DFT results

Ba2AuN [Pbcm] by r²SCAN+rVV10 -> bulk modulus B0 38 GPa
LuAu [Pnma] by DFT (r2SCAN) -> bulk modulus B0 100 GPa